## first transition state in the aqueous cleavage of the Ge-O bond of GeH2(GeH3)-OH (a cluster model of germanium) by HCl, 3 further explicit waters, etchant at 1 mol/L, its parts already together, associative path; at this point: Ge-Cl forms and 2 H transfers
ωB97M-V/SMD//B3LYP-D4 results
Ge-O Wiberg bond order (bond to the leaving group): 0.62
intrinsic atomic orbital charge on the central Ge: 0.64 e
intrinsic atomic orbital charge on the leaving O: -0.84 e
Ge-Cl Wiberg bond order (forming bond): 0.13

## second transition state in the aqueous cleavage of the Ge-O bond of GeH2(SiH3)-OH (a cluster model of SiGe) by H2O2 (keeping its O-O bond), 3 further explicit waters, etchant at 1 mol/L, associative path; at this point: Ge-O breaks and 2 H transfers
ωB97M-V/SMD//B3LYP-D4 results
Ge-O Wiberg bond order (bond to the leaving group): 0.46
intrinsic atomic orbital charge on the central Ge: 0.63 e
intrinsic atomic orbital charge on the leaving O: -0.89 e

## third intermediate in the aqueous cleavage of the Ge-O bond of Ge(OH)2F-OGe(OH)3 (a cluster model of GeO2) by HF2⁻, 3 further explicit waters, etchant at 1 mol/L, associative path; at this point: adduct
ωB97M-V/SMD//B3LYP-D4 results
Ge-O Wiberg bond order (bond to the leaving group): 0.36
intrinsic atomic orbital charge on the central Ge: 1.80 e
intrinsic atomic orbital charge on the leaving O: -0.80 e

## the second transition state in the aqueous cleavage of the Ge-O bond of Ge(OH)3-OSiH3 (a cluster model of SiGe's oxide) by HBr, 3 further explicit waters, etchant at 1 mol/L, its parts already together, associative path; at this point: Ge-O breaks
ωB97M-V/SMD//B3LYP-D4 results
Ge-O Wiberg bond order (bond to the leaving group): 0.17
intrinsic atomic orbital charge on the central Ge: 1.54 e
intrinsic atomic orbital charge on the leaving O: -0.88 e

## second activated complex formed as H3PO4 splits the germanium–oxygen bond of GeCl3-OGeH3 (a cluster mimicking GeO2) in aqueous solution, 3 further explicit waters, etchant at 1 mol/L, associative path; at this point: 2 H transfers
ωB97M-V/SMD//B3LYP-D4 results
Ge-O Wiberg bond order (bond to the leaving group): 0.65
intrinsic atomic orbital charge on the central Ge: 1.28 e
intrinsic atomic orbital charge on the leaving O: -0.80 e

## the third transition state in the aqueous cleavage of the Ge-O bond of GeCl(OH)2-OGeH3 (a cluster model of GeO2) by HF with H3O⁺, 3 further explicit waters, etchant at 1 mol/L, its parts already together, associative path; at this point: Ge-O breaks
ωB97M-V/SMD//B3LYP-D4 results
Ge-O Wiberg bond order (bond to the leaving group): 0.07
intrinsic atomic orbital charge on the central Ge: 1.66 e
intrinsic atomic orbital charge on the leaving O: -0.80 e

## fourth transition state in the aqueous cleavage of the Ge-O bond of GeF3-OSiH3 (a cluster model of SiGe's oxide) by HF, 3 further explicit waters, etchant at 1 mol/L, associative path; at this point: H transfer
ωB97M-V/SMD//B3LYP-D4 results
Ge-O Wiberg bond order (bond to the leaving group): 0.35
intrinsic atomic orbital charge on the central Ge: 1.86 e
intrinsic atomic orbital charge on the leaving O: -0.80 e

## 1st TS of Ge-O scission in GeO2 wet etching (etchant H3PO4, water solvent, cluster model GeCl(OH)2-OGeH3), 3 further explicit waters, etchant at 1 mol/L, associative path; at this point: Ge-O forms
ωB97M-V/SMD//B3LYP-D4 results
Ge-O Wiberg bond order (bond to the leaving group): 0.74
intrinsic atomic orbital charge on the central Ge: 1.60 e
intrinsic atomic orbital charge on the leaving O: -0.89 e
Ge-O Wiberg bond order (forming bond): 0.12

## first transition state in the aqueous cleavage of the Ge-O bond of GeCl(OH)2-OGeH3 (a cluster model of GeO2) by acid hydrolysis with H3O⁺, 3 further explicit waters, etchant at 1 mol/L, associative path; at this point: Ge-O forms and H transfer
ωB97M-V/SMD//B3LYP-D4 results
Ge-O Wiberg bond order (bond to the leaving group): 0.61
intrinsic atomic orbital charge on the central Ge: 1.58 e
intrinsic atomic orbital charge on the leaving O: -0.84 e
Ge-O Wiberg bond order (forming bond): 0.26

## the first transition state in the aqueous cleavage of the Ge-O bond of Ge(OH)2F-OSiH3 (a cluster model of SiGe's oxide) by HF2⁻, 3 further explicit waters, etchant at 1 mol/L, associative path; at this point: Ge-F forms
ωB97M-V/SMD//B3LYP-D4 results
Ge-O Wiberg bond order (bond to the leaving group): 0.74
intrinsic atomic orbital charge on the central Ge: 1.82 e
intrinsic atomic orbital charge on the leaving O: -0.98 e
Ge-F Wiberg bond order (forming bond): 0.08

## second saddle point on the path by which water cleaves the Ge–O bond of the GeO2 model compound Ge(OH)F2-OGe(OH)3 in aqueous solution, 3 further explicit waters, in pure water, associative path; at this point: Ge-O forms
ωB97M-V/SMD//B3LYP-D4 results
Ge-O Wiberg bond order (bond to the leaving group): 0.71
intrinsic atomic orbital charge on the central Ge: 1.82 e
intrinsic atomic orbital charge on the leaving O: -0.94 e
Ge-O Wiberg bond order (forming bond): 0.04

## the first transition state in the aqueous cleavage of the Ge-O bond of Ge(OH)3-OSiH3 (a cluster model of SiGe's oxide) by acetic acid, 3 further explicit waters, etchant at 1 mol/L, associative path; at this point: Ge-O forms and H transfer
ωB97M-V/SMD//B3LYP-D4 results
Ge-O Wiberg bond order (bond to the leaving group): 0.72
intrinsic atomic orbital charge on the central Ge: 1.76 e
intrinsic atomic orbital charge on the leaving O: -0.98 e
Ge-O Wiberg bond order (forming bond): 0.10

## fifth transition state in the aqueous cleavage of the Ge-O bond of GeF3-OGe(OH)3 (a cluster model of GeO2) by HF, 3 further explicit waters, etchant at 1 mol/L, associative path; at this point: Ge-O breaks
ωB97M-V/SMD//B3LYP-D4 results
Ge-O Wiberg bond order (bond to the leaving group): 0.04
intrinsic atomic orbital charge on the central Ge: 1.90 e
intrinsic atomic orbital charge on the leaving O: -0.85 e

## the intermediate in the aqueous cleavage of the Ge-O bond of GeH(GeH3)2-OH (a cluster model of germanium) by HF with H3O⁺, 3 further explicit waters, etchant at 1 mol/L, its parts already together, associative path; at this point: adduct
ωB97M-V/SMD//B3LYP-D4 results
Ge-O Wiberg bond order (bond to the leaving group): 0.16
intrinsic atomic orbital charge on the central Ge: 0.58 e
intrinsic atomic orbital charge on the leaving O: -0.76 e
Ge-F Wiberg bond order (new bond): 0.46

## the fifth transition state in the aqueous cleavage of the Ge-O bond of Ge(OH)F2-OGe(OH)3 (a cluster model of GeO2) by H3PO4, 3 further explicit waters, etchant at 1 mol/L, associative path; at this point: Ge-O breaks
ωB97M-V/SMD//B3LYP-D4 results
Ge-O Wiberg bond order (bond to the leaving group): 0.07
intrinsic atomic orbital charge on the central Ge: 1.81 e
intrinsic atomic orbital charge on the leaving O: -0.84 e

## second intermediate in the aqueous cleavage of the Ge-O bond of Ge(OH)3-OSi(OH)3 (a cluster model of SiGe's oxide) by H3PO4, 3 further explicit waters, etchant at 1 mol/L, associative path; at this point: adduct
ωB97M-V/SMD//B3LYP-D4 results
Ge-O Wiberg bond order (bond to the leaving group): 0.30
intrinsic atomic orbital charge on the central Ge: 1.76 e
intrinsic atomic orbital charge on the leaving O: -0.85 e

## Ge(OH)3-OH (solvent: water), starting structure, before any attack on the bond at the dash
ωB97M-V/SMD//B3LYP-D4 results
Ge-O Wiberg bond order (bond to the leaving group): 0.78
intrinsic atomic orbital charge on the central Ge: 1.80 e
intrinsic atomic orbital charge on the leaving O: -0.87 e
HOMO energy: -11.520 eV
LUMO energy (may be a diffuse state): 0.446 eV

## first intermediate species in the splitting of the Ge–O linkage of GeCl(OH)2–OGeH3 (a molecular cluster model of GeO2) by HCl attack in water, 3 further explicit waters, etchant at 1 mol/L, its parts already together, associative path; at this point: adduct
ωB97M-V/SMD//B3LYP-D4 results
Ge-O Wiberg bond order (bond to the leaving group): 0.70
intrinsic atomic orbital charge on the central Ge: 1.49 e
intrinsic atomic orbital charge on the leaving O: -0.89 e

## fourth transition state in the aqueous cleavage of the Ge-O bond of Ge(OH)2F-OGe(OH)3 (a cluster model of GeO2) by HF2⁻, 3 further explicit waters, etchant at 1 mol/L, associative path; at this point: Ge-O breaks
ωB97M-V/SMD//B3LYP-D4 results
Ge-O Wiberg bond order (bond to the leaving group): 0.07
intrinsic atomic orbital charge on the central Ge: 1.83 e
intrinsic atomic orbital charge on the leaving O: -0.83 e

## first transition state encountered when HF and H3O⁺ jointly cleave the Ge-O bond of GeCl(OH)2-OGeH3 (a cluster representing GeO2) in aqueous solution, 3 further explicit waters, etchant at 1 mol/L, its parts already together, associative path; at this point: Ge-F forms and H transfer
ωB97M-V/SMD//B3LYP-D4 results
Ge-O Wiberg bond order (bond to the leaving group): 0.77
intrinsic atomic orbital charge on the central Ge: 1.61 e
intrinsic atomic orbital charge on the leaving O: -0.90 e
Ge-F Wiberg bond order (forming bond): 0.15

## 1st TS of Ge-O scission in GeO2 wet etching (etchant HCl, water solvent, cluster model Ge(OGeH3)(OH)2-OGeH3), 3 further explicit waters, etchant at 1 mol/L, its parts already together, associative path; at this point: Ge-Cl forms and H transfer
ωB97M-V/SMD//B3LYP-D4 results
Ge-O Wiberg bond order (bond to the leaving group): 0.56
intrinsic atomic orbital charge on the central Ge: 1.62 e
intrinsic atomic orbital charge on the leaving O: -0.85 e
Ge-Cl Wiberg bond order (forming bond): 0.47

## the first intermediate in the aqueous cleavage of the Ge-O bond of GeF3-OSiH3 (a cluster model of SiGe's oxide) by HCl, 3 further explicit waters, etchant at 1 mol/L, its parts already together, associative path; at this point: adduct
ωB97M-V/SMD//B3LYP-D4 results
Ge-O Wiberg bond order (bond to the leaving group): 0.68
intrinsic atomic orbital charge on the central Ge: 1.70 e
intrinsic atomic orbital charge on the leaving O: -0.95 e
Ge-Cl Wiberg bond order (new bond): 0.85

## second intermediate in the aqueous cleavage of the Ge-O bond of GeCl(OH)2-OGeH3 (a cluster model of GeO2) by H2O2 (keeping its O-O bond), 3 further explicit waters, etchant at 1 mol/L, associative path; at this point: adduct
ωB97M-V/SMD//B3LYP-D4 results
Ge-O Wiberg bond order (bond to the leaving group): 0.48
intrinsic atomic orbital charge on the central Ge: 1.59 e
intrinsic atomic orbital charge on the leaving O: -0.78 e

## second transition state in the aqueous cleavage of the Ge-O bond of Ge(OH)3-OSi(OH)3 (a cluster model of SiGe's oxide) by H2O2 (keeping its O-O bond), 3 further explicit waters, etchant at 1 mol/L, associative path; at this point: H transfer
ωB97M-V/SMD//B3LYP-D4 results
Ge-O Wiberg bond order (bond to the leaving group): 0.43
intrinsic atomic orbital charge on the central Ge: 1.73 e
intrinsic atomic orbital charge on the leaving O: -0.90 e

## the second intermediate in the aqueous cleavage of the Ge-O bond of GeH(GeH3)2-OH (a cluster model of germanium) by HF2⁻, 3 further explicit waters, etchant at 1 mol/L, associative path; at this point: adduct
ωB97M-V/SMD//B3LYP-D4 results
Ge-O Wiberg bond order (bond to the leaving group): 0.19
intrinsic atomic orbital charge on the central Ge: 0.61 e
intrinsic atomic orbital charge on the leaving O: -0.79 e
Ge-F Wiberg bond order (new bond): 0.48

## the third transition state in the aqueous cleavage of the Ge-O bond of Ge(OH)3-OH by HCl, 3 further explicit waters, etchant at 1 mol/L, its parts already together, associative path; at this point: Ge-O breaks
ωB97M-V/SMD//B3LYP-D4 results
Ge-O Wiberg bond order (bond to the leaving group): 0.11
intrinsic atomic orbital charge on the central Ge: 1.61 e
intrinsic atomic orbital charge on the leaving O: -0.77 e

## the fourth transition state in the aqueous cleavage of the Ge-O bond of GeCl2(OH)-OGeH3 (a cluster model of GeO2) by OH⁻, 3 further explicit waters, etchant at 1 mol/L, associative path; at this point: Ge-O breaks
ωB97M-V/SMD//B3LYP-D4 results
Ge-O Wiberg bond order (bond to the leaving group): 0.08
intrinsic atomic orbital charge on the central Ge: 1.46 e
intrinsic atomic orbital charge on the leaving O: -0.86 e

## first intermediate in the aqueous cleavage of the Ge-O bond of Ge(OH)3-OGe(OH)3 (a cluster model of GeO2) by H2O2 (keeping its O-O bond), 3 further explicit waters, etchant at 1 mol/L, associative path; at this point: adduct
ωB97M-V/SMD//B3LYP-D4 results
Ge-O Wiberg bond order (bond to the leaving group): 0.65
intrinsic atomic orbital charge on the central Ge: 1.70 e
intrinsic atomic orbital charge on the leaving O: -0.94 e

## second intermediate in the aqueous cleavage of the Ge-O bond of GeF3-OSiH3 (a cluster model of SiGe's oxide) by HF, 3 further explicit waters, etchant at 1 mol/L, associative path; at this point: adduct
ωB97M-V/SMD//B3LYP-D4 results
Ge-O Wiberg bond order (bond to the leaving group): 0.54
intrinsic atomic orbital charge on the central Ge: 1.85 e
intrinsic atomic orbital charge on the leaving O: -0.94 e

## first transition state encountered when HF and H3O⁺ jointly cleave the Ge-O bond of Ge(OH)F2-OGe(OH)3 (a cluster representing GeO2) in aqueous solution, 3 further explicit waters, etchant at 1 mol/L, its parts already together, associative path; at this point: Ge-F forms and H transfer
ωB97M-V/SMD//B3LYP-D4 results
Ge-O Wiberg bond order (bond to the leaving group): 0.80
intrinsic atomic orbital charge on the central Ge: 1.90 e
intrinsic atomic orbital charge on the leaving O: -0.92 e
Ge-F Wiberg bond order (forming bond): 0.08

## third intermediate in the aqueous cleavage of the Ge-O bond of GeCl(OH)2-OGeH3 (a cluster model of GeO2) by water, 3 further explicit waters, in pure water, associative path; at this point: adduct
ωB97M-V/SMD//B3LYP-D4 results
Ge-O Wiberg bond order (bond to the leaving group): 0.48
intrinsic atomic orbital charge on the central Ge: 1.62 e
intrinsic atomic orbital charge on the leaving O: -0.79 e

## the second intermediate in the aqueous cleavage of the Ge-O bond of Ge(OGeH3)(OH)2-OGeH3 (a cluster model of GeO2) by H2O2 (keeping its O-O bond), 3 further explicit waters, etchant at 1 mol/L, associative path; at this point: adduct
ωB97M-V/SMD//B3LYP-D4 results
Ge-O Wiberg bond order (bond to the leaving group): 0.42
intrinsic atomic orbital charge on the central Ge: 1.71 e
intrinsic atomic orbital charge on the leaving O: -0.78 e